Calculated properties

Task: estimate the r2SCAN on r2SCAN+rVV10 geometries result for a surface N atom (bonded to 2 H and Al, and to Zr of the adsorbate; 0.1 Å above the adsorbate-free surface's top heavy atom; one of 2 alike) beside intact adsorbed ZrCl4 on AlN(10-10) surface with every topmost Al capped by one NH2 and every topmost N by one H (adsorbate coverage of 1.08 per nm²).
Answer: atoms-in-molecules (AIM) charge on N in the ground state -1.56 e and QTAIM charge of N in the presence of the core hole, including the hole's charge -1.42 e

Q: What does r²SCAN give for an N atom (bonded to 5 Ta at 2.06 to 2.21 Å; 2.4 Å from the defect's centre; 2.1 Å into the electrode from the electrode's outer plane) at interstitial O (3.4 Å into the electrode from the electrode's outer plane) in a stack of m-HfO2(001) between two TaN(001) contacts (remark: one small model of the interface; the stack has a lower, rebuilt form; includes a wider rearrangement of the stack)?
A: The nitrogen net charge from Bader partitioning of the ground-state density is -1.75 e.

Task: estimate the r2SCAN on r2SCAN+rVV10 geometries result for an N atom (bonded to 3 C and Al) of intact adsorbed AlH3(NMe3) on H_fcc/Ru(0001) at θ_H = 1 (adsorbate coverage of 0.99 per nm²) (remark: the hole is probably overscreened in this small cell).
Answer: QTAIM charge of N in the presence of the core hole, including the hole's charge -1.19 e and increase in the adsorbate's Bader electron population with the core hole (an overestimate of the charge transfer) 0.52

Task: estimate the r2SCAN on r2SCAN+rVV10 geometries result for an N atom (bonded to 2 C and Zr, and to Al of the surface) of intact adsorbed ZrCp(NMe2)3 on a-Al2O3 (7.2 OH/nm²) (adsorbate coverage of 0.45 per nm²) (remark: one small patch, and a learned potential made the glass; the surface is metastable, as it has a lower form; at best metastable, as a reacted form is lower; a bond of the surface opens).
Answer: atoms-in-molecules (AIM) charge on N in the ground state -1.39 e, QTAIM charge of N in the presence of the core hole, including the hole's charge -1.26 e and increase in the adsorbate's Bader electron population with the core hole (an overestimate of the charge transfer) 0.12

Task: estimate the r2SCAN on r2SCAN+rVV10 geometries result for a surface N atom (bonded to H and Si, and to V of the adsorbate; donating an H bond to N; level with the adsorbate-free surface's top heavy atom) beside the adsorbed product of the step N-H* + VOCl3 → N-VOCl2* + HCl on Si3N4(0001) (β phase, NH2: 6.0 nm⁻², NH: 6.0 nm⁻²) (adsorbate coverage of 0.67 per nm²) (remark: the product may have lower forms; less sure, as electrons probably drifted into a level that the hole pulls down).
Answer: QTAIM charge of N in the presence of the core hole, including the hole's charge -1.35 e

Task: estimate the r2SCAN on r2SCAN+rVV10 geometries result for an N atom (bonded to 2 C and Si, and to Si of the surface; one of 2 alike) of intact adsorbed SiH2(NEt2)2 on bare Si(100), with buckled dimers (p(2×2)) (coverage 0.42 per nm²) (remark: partly dissociated, with a bond stretched by over 18%; at best metastable, as a reacted form is lower).
Answer: atoms-in-molecules (AIM) charge on N in the ground state -1.53 e, QTAIM charge of N in the presence of the core hole, including the hole's charge -1.33 e and increase in the adsorbate's Bader electron population with the core hole (an overestimate of the charge transfer) 0.47

Task: estimate the r2SCAN on r2SCAN+rVV10 geometries result for a surface N atom (bonded to 5 Ti, and to Si of the adsorbate; 0.1 Å above the adsorbate-free surface's top heavy atom) beside intact adsorbed SiCl2 on bare TiN(100) (coverage 0.86 per nm²).
Answer: atoms-in-molecules (AIM) charge on N in the ground state -2.03 e and QTAIM charge of N in the presence of the core hole, including the hole's charge -1.63 e

Q: What does r2SCAN on r2SCAN+rVV10 geometries give for an N atom (in C6H19N3OTa; bonded to 2 C and Ta; one of 3 alike) of the adsorbed product of the step O-Ta(NMe2)4* + H2O → O-Ta(NMe2)3(OH)* + HNMe2 (earlier: Ta(NMe2)5 binds at O-H and loses NMe2 as HNMe2) on amorphous Ta2O5 with 4.7 OH per nm² (coverage 0.79 per nm²) (remark: one small patch, and a learned potential made the glass; the surface is metastable, as it has a lower form; the product may have lower forms)?
A: The atoms-in-molecules (AIM) charge on N in the ground state is -1.27 e, the QTAIM charge of N in the presence of the core hole, including the hole's charge is -1.20 e, the increase in the adsorbate's Bader electron population with the core hole (an overestimate of the charge transfer) is 0.15 and the full span of initial-state N 1s XPS shifts within the set of like atoms (highest − lowest) is 0.15 eV.

Q: What does r2SCAN on r2SCAN+rVV10 geometries give for an N atom (bonded to C and Mo) of intact adsorbed Mo(NtBu)2(NMe2)2 on Cu(111) (clean surface) (adsorbate coverage of 0.67 per nm²) (remark: a charge-transfer final state, so the main line may lie higher)?
A: The QTAIM charge of N in the presence of the core hole, including the hole's charge is -1.11 e and the increase in the adsorbate's Bader electron population with the core hole (an overestimate of the charge transfer) is 0.89.

Task: estimate the r2SCAN on r2SCAN+rVV10 geometries result for an N atom (bonded to 2 C, and to In of the surface) of intact adsorbed pyridine on clean InP(110) slab (adsorbate coverage of 0.68 per nm²).
Answer: atoms-in-molecules (AIM) charge on N in the ground state -1.37 e

Q: What does r²SCAN give for B_N in cubic boron nitride (charge +4, atom: N with 5 B at 1.53 to 1.80 Å, 1.6 Å from the defect)?
A: The QTAIM atomic charge of N in the ground state is -2.29 e and the change in N Bader charge relative to the perfect crystal is -0.10 e.

Q: What does r2SCAN on r2SCAN+rVV10 geometries give for an N atom (in H3N2; bonded to H and N, and to 2 W of the surface) of the adsorbed product of the step N2H4 → NHNH2* + H* (N2H4 dissociates at a bond to H) on bare W(110) (coverage 0.88 per nm²) (remark: the product may have lower forms)?
A: The atoms-in-molecules (AIM) charge on N in the ground state is -0.94 e, the QTAIM charge of N in the presence of the core hole, including the hole's charge is -0.94 e and the increase in the adsorbate's Bader electron population with the core hole (an overestimate of the charge transfer) is 0.58.